Q: What does PBEsol give for Sb at the Σ13 (431)[-111] symmetric tilt grain boundary in bcc Mo (solute coverage of one atom per 1.01 nm²) (remark: the same calculation in r2SCAN missed its lab check)?
A: The lowest segregation energy, referenced to a substitutional site in bulk Mo (negative values favour segregation) is -0.78 eV.

Q: What does DD-r2SCAN give for a lanthanum-for-zirconium substitution next to an oxygen vacancy defect (La_Zr–Vac_O) in HfZrO4 in Pc (ordered alloy, lowest-energy configuration for each charge state) (remark: not checked against measurements)?
A: The relaxation volume of the defect with charge -1, electron chemical potential at the VBM is 9.4 Å^3, the relaxation volume in charge state -1 with the Fermi level at the conduction band minimum is 7.3 Å^3, the slope of defect formation energy vs. (001) biaxial tensile strain, charge state -1, Fermi level at VBM is -175 meV/% and the formation energy change per unit tensile strain under [100] uniaxial stress, q = -1, EF at the valence band maximum is -23 meV/%.

Task: estimate the finite-field PBEsol result for those unreacted Si-H bonds that were held in place (6 per cell) around the step BCl3(g) → BCl2* + Cl* (at two bonded surface atoms (bare Si and bare Si)) on H/Si(110) (H-capped everywhere but the reacting site) (supercell cross-section 1.3 nm²) (remark: not checked against measurements; each bond is taken as a local mode).
Answer: summed IR stretch intensity (before the step, E ⊥ surface) 43 km/mol

Q: What does TASK on r2SCAN+rVV10 geometries give for a zero-bias MIM junction of FE HfO2(111) (Pca2_1) with Ru(0001) on both sides (6 cation planes thick, hcp Ru strained to fit the film, abrupt single-domain model, polarization counted from cubic fluorite, with 1/2 F added for each outermost cation at its top interface, at the top electrode) (remark: the same calculation in r2SCAN+rVV10 missed its lab check; includes any change in the interface's bonding)?
A: The change in electron Schottky barrier height on polarization reversal (P away from minus toward the electrode) is 0.34 eV.

Q: What does PBEsol give for the band of the symmetric C-H stretch of CH3 bonded to N (2 modes per cell) at the reacting site after the step SiMe3(NMe2) → SiMe3* + NMe2* on adsorbate-free β-Ga2O3(010) surface (supercell cross-section 1.4 nm²) (remark: not checked against measurements; the product may have lower forms; rough, from few k-points)?
A: The integrated IR absorption intensity per cell, summed over both in-plane polarisations is 6.0 km/mol.

Q: What does r2SCAN+rVV10 give for the removal of one surface atom as H2O(g) on rearranged form of amorphous SiO2 with free OH, after adsorbing 5.5 HF per nm² (1.45 nm² cell) (remark: not checked against measurements; a rebuilt layer, which a real surface needn't reach; an upper bound; one patch of a glass that a learned potential made)?
A: The removal energy at the easiest site found, with any ligands taken from the surface is 0.54 eV.

Task: estimate the PBEsol result for the band of the Mo-O stretch of O bonded to Mo (one mode per cell) at the reacting site before the step O-MoF5* + H2O → O-MoF4(OH)* + HF (earlier: MoF6 binds at O-H and loses F as HF) on (-111) facet of monoclinic HfO2 hydroxylated to 2.3 terminal and 2.3 bridging OH sites per nm² (supercell cross-section 1.3 nm²) (remark: not checked against measurements; other bonds also changed, which the equation doesn't show).
Answer: surface-normal component of the infrared intensity per cell 14 km/mol

Task: estimate the LDA result for a bilayer of GaSe-type Ga2SSe (S-Ga-Ga-Se from the bottom) on HfS2 sliding from AbC AccA to AbC BaaB stacking (atomic planes listed from the bottom, A/B/C for anions, layers strained to share one in-plane unit cell) (remark: not checked against measurements; the LDA lacks long-range dispersion).
Answer: interlayer binding energy (in AbC AccA stacking) 10.22 meV/Å²

Task: estimate the result of a mean-field microkinetic model on r2SCAN+rVV10//rev-vdW-DF2 (worse than guessing on published processes) for thermal ALD of Mo2N on Mo/N-terminated β-Mo2N(001) from Mo(N(CH3)2)4, then N2H4 (doses: 10 Pa for 2 s then 100 Pa for 10 s, with 5 s purges) (remark: this model missed its lab check; the model lacks some of a nitride's states, so a lack of growth may be false; the model has no sink for the precursor's carbon, so any that stays limits growth; saturation is unsure, as dense layers rebuild the surface; self-limited growth, off the film's composition, with solid C favoured).
Answer: net Mo deposition per ALD cycle at 300 °C 0.40 atoms/nm², net N deposition per ALD cycle at 300 °C 0.40 atoms/nm², net Mo deposition per ALD cycle at 400 °C 1.5 atoms/nm² and net N deposition per ALD cycle at 400 °C 1.5 atoms/nm²

Task: estimate the PBEsol result for the band of the Ga-O stretch of O bonded to Ga and Ti (mixed with the Ti-O stretch of OH bonded to Ga and Ti; Ti-Cl stretch of Cl bonded to Ti; one mode per cell) at the reacting site after the step O-H* + TiCl4 → O-TiCl3* + HCl on OH-terminated amorphous InGaZnO4 (6.9 OH nm⁻²) (supercell cross-section 1.2 nm²) (remark: such values missed their lab check in r2SCAN+rVV10; one small patch, and a learned potential made the glass; the product may have lower forms).
Answer: ω_harm 457 cm⁻¹

Q: What does r2SCAN+rVV10 give for the removal of one surface atom as SiF4(g) on restructured C54 TiSi2(001) with 23.0 F nm⁻² adsorbed on the initially bare surface (1.57 nm^2 surface supercell) (remark: not checked against measurements; a rebuilt layer, which a real surface needn't reach; an upper bound; its electronic state is in doubt; r2SCAN+rVV10's magnetism here may be an artefact)?
A: The removal energy at the easiest site found, with any ligands taken from the surface is 0.93 eV.

Q: What does r²SCAN give for an O atom (bonded to 2 In and 1 Ga; 3.63 Å from the defect) at interstitial H (charge -1; as H on metal; nearest metals Ga at 1.6 Å, In at 1.9 Å, Ga at 2.9 Å, Ga at 3.3 Å and In at 3.6 Å) in amorphous In-Ga-O with In:Ga = 1:2 (remark: not checked against measurements; a learned potential made the glass; usually not the lowest form at this charge; without the cell's charged background, about 0.2 eV higher per unit of positive charge; with the core hole its sign may differ)?
A: The initial-state O 1s core-level binding energy shift relative to the O average in the defect-free film is -0.52 eV and the initial-state O 1s core-level shift (CLS) from the same atom's binding energy in the pristine structure is -0.08 eV.

Q: What does PBEsol ΔSCF on HSE06 geometries give for an O atom (bonded to 3 Ga at 1.89 to 1.93 Å; 2.5 Å from the defect's centre; 6.1 Å into the β-Ga2O3 from the other interface) at an O vacancy (charge +2; 6.0 Å into the β-Ga2O3 from the interface) in a stack of a-Al2O3/β-Ga2O3(-201) (remark: atoms' shifts narrowly missed their lab check; one small model of the interface; the glass has partly ordered)?
A: The ΔEB(O 1s) relative to the same atom in the defect-free system is 0.88 eV, the initial-state component of the O 1s CLS vs. the same atom in the defect-free cell is 0.94 eV and the final-state relaxation contribution to the O 1s BE shift vs. the same atom with no defect is -0.06 eV.

Q: What does HSE06 give for a palladium-for-bismuth substitution (Pd_Bi) in rhombohedral Bi2Se3 (remark: this method missed its lab check)?
A: The max. stable charge state q is 1 e and the lowest stable defect charge state is -1 e.

Task: estimate the ωB97M-V/SMD//B3LYP-D4 with 12 explicit outer waters result for [Mn(C6H5O7)(H2O)3] dissolved in water (octahedral, quintet, ligand bound by 1 alcohol O and 2 carboxyl O, protonated at carboxyl O; ligand, in any protonation state: citrate).
Answer: total IAO charge on the outer water molecules 0.19 e

Q: What does r²SCAN give for an O atom (bonded to 1 In, 1 Ga and 2 Zn; 2.88 Å from the defect) at an O vacancy holding one H (charge +1; as H on metal; the missing O was bonded to 1 In, 1 Ga and 1 Zn; nearest metals Ga at 2.1 Å, Zn at 2.1 Å, In at 2.7 Å, Ga at 2.7 Å and Zn at 3.1 Å) in In-Ga-Zn oxide (amorphous, 1:4:1 metal atomic ratio) (remark: such values missed their lab check; a learned potential made the glass)?
A: The ¹⁷O QCC (C_Q) is 1.72 MHz and the ηQ is 0.86.

Task: estimate the r2SCAN+rVV10 result for antipolar orthorhombic (Pbca) HfO2 with Ba on 3.12% of the cation sites and Nb on 6.25% of the cation sites (stress-free, one quasi-random Hf29Nb2BaO64 cell) (remark: not checked against measurements).
Answer: relative energy with respect to the ferroelectric Pca2_1 phase -20.7 meV per formula unit

Task: estimate the r²SCAN result for an O atom (bonded to 2 In and 2 Zn; 3.49 Å from the defect) at interstitial H (charge -1; as H on metal; nearest metals In at 1.8 Å, In at 2.7 Å, Zn at 2.9 Å, In at 2.9 Å and Zn at 3.5 Å) in amorphous In-Zn-O with In:Zn = 1:1 (remark: not checked against measurements; a learned potential made the glass; the structure isn't a minimum in HSE06; usually not the lowest form at this charge; without the cell's charged background, about 0.2 eV higher per unit of positive charge; with the core hole its sign may differ).
Answer: initial-state O 1s core-level binding energy shift relative to the O average in the defect-free film -0.08 eV and initial-state O 1s core-level shift (CLS) from the same atom's binding energy in the pristine structure -0.16 eV

Task: estimate the r2SCAN + transition-state theory with a kT/h prefactor result for a Ge dangling bond (backed by three Ge) near the interface of Al2O3 on Ge(001) (0.7 Å into the Ge from interface 1, the upper (001) face of Ge against Al2O3, total charge 0, reaction: Ge• + NH3 → Ge-NH2 + H) (remark: one path at one site in one model; the bonds that change differ from those named; the released atom ends up bonded, not free; a carrier stays in the bands, so the reacting atoms have another charge; not checked against measurements).
Answer: log10 of the ZPE-corrected forward rate constant in s⁻¹ at 125 °C -3.0, log10 of the ZPE-corrected forward rate constant in s⁻¹ at 400 °C 3.7, log10(k_reverse [s⁻¹]) at 125 °C, incl. ZPE -8.1 and log10(k_reverse [s⁻¹]) at 400 °C, incl. ZPE 0.7

Task: estimate the HSE06-D3(BJ)//r2SCAN+rVV10 result for the reaction N-Ta(NH2)2(NMe2)2* + NH3 → N-Ta(NH2)3(NMe2)* + HNMe2 (co-reactant's ligand exchange; following N-H* + Ta(NMe2)5 → N-Ta(NMe2)4* + HNMe2 and then N-Ta(NMe2)4* + NH3 → N-Ta(NH2)(NMe2)3* + HNMe2 and then N-Ta(NH2)(NMe2)3* + NH3 → N-Ta(NH2)2(NMe2)2* + HNMe2; the grafted Ta is bonded to one NH of the surface) on (0001) surface of β-Si3N4 covered with NH2 (6.0 nm⁻²) and NH (6.0 nm⁻²) (slab area 1.50 nm² per cell).
Answer: calculated thin-slab Eg including surface states prior to reaction 4.14 eV, vacuum-referenced highest occupied level of the unreacted slab -4.94 eV, vacuum-referenced LUMO level of the slab prior to the reaction -0.80 eV, calculated E_LUMO − E_HOMO of the thin slab in the TS configuration (surface states counted) 4.13 eV, calculated post-reaction bandgap of the thin slab with surface states included and any volatile product desorbed 4.03 eV and highest occupied orbital energy E_HOMO of the reacted slab (vacuum level at zero, any gaseous product desorbed) -4.89 eV

Q: What does LAK on r2SCAN geometries give for an O atom (bonded to 2 In and 2 Zn; 3.51 Å from the defect) at an O vacancy holding one H (charge -1; as H on metal; the missing O was bonded to 5 Zn; nearest metals Zn at 1.8 Å, Zn at 1.9 Å, Zn at 2.1 Å, Zn at 2.2 Å and Zn at 2.3 Å) in amorphous In-Zn oxide (In:Zn = 1:2) (remark: such values missed their lab check; a learned potential made the glass; it may ionize in a larger cell; metals trap two of the electrons, and in HSE06 such forms are almost never as stable as charge +1)?
A: The ¹⁷O QCC (C_Q) is -3.28 MHz.

Q: What does rev-vdW-DF2 give for Bi_6/1T-SnS2 (monolayer) (lowest-lying isomer found, unreacted with the support) (remark: the same calculation in r2SCAN+rVV10 missed its lab check; the intact adatom is only metastable)?
A: The island binding energy per atom with respect to well-separated adatoms (> 0 if bound) is 1.04 eV and the single-atom removal energy, referenced to an isolated adatom on the surface is 0.96 eV.

Task: estimate the HSE06 on r2SCAN geometries result for an In atom (neighbours O at 2.05, 2.10, 2.15, 2.17, 2.18 and 2.47 Å; nearest metal Ga at 3.20 Å; 3.32 Å from the defect) at interstitial H (charge +1; as a hydroxyl; nearest metals Ga at 2.4 Å, In at 2.6 Å, Ga at 2.7 Å, Ga at 2.7 Å and In at 3.2 Å) in In-Ga-Zn oxide (amorphous, 3:2:1 metal atomic ratio) (remark: such values missed their lab check, which had only other elements; a learned potential made the glass).
Answer: C_Q (e²qQ/h) of ¹¹⁵In 248 MHz and ηQ 0.20

Task: estimate the r2SCAN+rVV10 on rev-vdW-DF2 geometries result for an ordered monolayer of the phosphonic acid C11H25O3P (R-PO(OH)2 → RPO3H* + ½ H2, R = undecyl) on clean Ag(111) (coverage 4.63 molecules nm⁻², 1 per surface cell) (remark: this kind of calculation missed its lab check; such changes were mostly too negative).
Answer: WF shift vs. uncoated substrate -0.66 eV

Q: What does transition-state theory on PBEsol with r2SCAN+rVV10's prefactor give for a single Nb adatom at a close-packed step of Cu(100) (remark: the same calculation in r2SCAN+rVV10 missed its lab check on barriers; the adatom is metastable, as it's lower once it enters or rearranges the surface; functionals disagree on its spin; the prefactor is assumed, and may be tenfold off)?
A: The single-path rate of adatom descent at the step via atomic exchange at 25 °C is 3.3e+07 s⁻¹, the single-path rate of adatom descent at the step via atomic exchange at 100 °C is 3.3e+08 s⁻¹, the single-path rate of adatom descent at the step via atomic exchange at 250 °C is 4.4e+09 s⁻¹ and the single-path rate of adatom descent at the step via atomic exchange at 400 °C is 1.9e+10 s⁻¹.

Q: What does rev-vdW-DF2 give for substitutional Sc on the Rh site 0.5 Å below the Si-terminated (011) surface of MnP-type RhSi (b < a < c setting, Sc relaxes off-site)?
A: The signed vertical distance of Sc above the clean slab's top atoms is 0.34 Å, the shift of Sc from its lattice site is 0.92 Å, the nearest-neighbor Sc–Si distance is 2.63 Å, the nearest-neighbor Sc–Rh distance is 2.72 Å, the Bader charge of the scandium atom is 1.41 e and the maximum relaxation distance of any host atom is 0.18 Å.

Q: What does HSE06 on r2SCAN geometries give for a Zn atom (bonded to 3 O; to 4 O without the defect; 3.94 Å from the defect) at interstitial H (charge -1; as a hydroxyl; nearest metals Ga at 2.5 Å, Zn at 2.6 Å, Zn at 2.7 Å, Zn at 2.8 Å and Ga at 2.8 Å) in amorphous Ga-Zn-O with Ga:Zn = 1:2 (remark: such values missed their lab check; a learned potential made the glass; metals trap two of the electrons, and in HSE06 such forms are almost never as stable as charge +1)?
A: The C_Q(⁶⁷Zn) is 38.8 MHz.

Q: What does PBEsol on r2SCAN geometries give for titanium diffusion via vacancies in RuSi in Pm-3m (Si sublattice, paired with V_Si, rich limits at the elemental references or the onset of spontaneous vacancy formation, other compounds not considered) (remark: the same calculation in r2SCAN missed its lab check; diffusion in real samples may be far faster)?
A: The diffusion activation energy at the equilibrium vacancy concentration under Ru-rich conditions is 3.76 eV and the diffusion activation energy at the equilibrium vacancy concentration under Si-rich conditions is 4.68 eV.

Task: estimate the rev-vdW-DF2 result for the elementary step Si3H8* ⟶ SiH3SiH2* + SiH3* on Mo3Si(110) (Si termination) precovered with 3.7 N(CH3)2/nm² (cell cross-section 1.35 nm^2) (remark: this method missed its lab check on clean surfaces' barriers; the layer rearranges into a higher form than its reference, and a lower one may exist; the search may have missed a lower arrangement of the layer).
Answer: TS energy vs. gas-phase reactant -1.21 eV and ΔETS relative to the clean surface (gas-phase reference for both) 0.49 eV

Task: estimate the PBEsol result for N at the Ta-terminated Cu(111)/B1-TaN(111) coincidence interface (solute coverage 1 atom per 0.72 nm², 13:9 coincidence cell, 13.9° rotation, TaN strained -2.3% and -2.3%) (remark: not checked against measurements; an idealized interface, with no sites tried inside the TaN; the partner has distorted).
Answer: segregation energy at the most stable site, relative to an interstitial site in bulk Cu (negative = favorable segregation) -2.74 eV

Q: What does rev-vdW-DF2 give for an ordered monolayer of the alkene C12H7F17 (C-H* + R-CH=CH2 → C-CH2CH2R*, R = 1H,1H,2H,2H-perfluorodecyl) on H-terminated diamond(111), with one H on each top C atom (coverage 3.65 molecules nm⁻², 2 per surface cell) (remark: this kind of calculation missed its lab check; such tilts were far too large)?
A: The mean θ_tilt (tail axis to surface normal) is 31.5 deg.

Q: What does r2SCAN+rVV10 give for Pca2₁ ZrO2 with Sc on 9.38% and V on 9.38% of the cation sites (cell relaxed to zero stress, single Zr26Sc3V3O64 SQS, all units switched together through Pbcm, oxygen penetrating the cation planes)?
A: The mean distance moved by the anions relative to the cations is 0.816 Å and the path-averaged dynamical charge of the anion is -2.00 e.